First-principles data

Q: What does B2GP-PLYP-D3(BJ)//ωB97X-D3(BJ) give for gaseous WSF (name: fluorosulfidotungsten) (remark: not checked against measurements; spin-contaminated)?
A: The first vertical ionization energy is 9.28 eV and the AIE is 8.39 eV.

Q: What does r2SCAN-D4//ωB97X-D3(BJ) give for gaseous SbOCl2 (name: dichlorooxoantimony) (remark: not checked against measurements)?
A: The first vertical ionization energy is 10.45 eV, the IE_ad (rearranged cation structure) is 9.40 eV, the vertical electron affinity EA_v is 3.51 eV, the AEA is 3.99 eV and the VDE of the anion is 4.21 eV.

Q: What does r2SCAN-D4//ωB97X-D3(BJ) give for gaseous SnMe2(NH2) (name: amidodimethyltin) (remark: not checked against measurements)?
A: The first vertical ionization energy is 7.03 eV, the AIE is 6.29 eV, the vertical electron affinity EA_v is 0.83 eV, the AEA is 1.53 eV and the VDE of the anion is 2.07 eV.

Q: What does PBE0-D3(BJ)//ωB97X-D3(BJ) give for gaseous InMe2(iPr) (name: isopropyldimethylindium) (remark: not checked against measurements)?
A: The first vertical ionization energy is 8.05 eV, the AIE is 7.07 eV, the AEA is 0.34 eV and the VDE of the anion is 1.03 eV.

Task: estimate the PBE0-D3(BJ)//ωB97X-D3(BJ) result for gaseous In(allyl)2 (name: bis(allyl)indium) (remark: not checked against measurements).
Answer: first vertical ionization energy 6.54 eV, AIE 6.03 eV, vertical electron affinity EA_v 1.35 eV, AEA 1.79 eV and VDE of the anion 1.94 eV

Q: What does B2GP-PLYP-D3(BJ)//ωB97X-D3(BJ) give for gaseous AlH3(NHMe2) (name: (dimethylamine)trihydridoaluminium) (remark: not checked against measurements)?
A: The first vertical ionization energy is 9.79 eV and the AIE is 8.62 eV.

Task: estimate the ωB97M-V//ωB97X-D3(BJ) result for gaseous NbMe4 (name: tetramethylniobium) (remark: not checked against measurements).
Answer: first vertical ionization energy 6.51 eV, AIE 6.22 eV, vertical electron affinity EA_v 0.35 eV, AEA 0.74 eV and VDE of the anion 1.01 eV

Task: estimate the r2SCAN-D4//ωB97X-D3(BJ) result for gaseous SiF(NH2)2 (name: diamidofluorosilicon) (remark: not checked against measurements).
Answer: first vertical ionization energy 8.02 eV, AIE 6.45 eV, vertical electron affinity EA_v 0.32 eV, AEA 0.90 eV and VDE of the anion 1.92 eV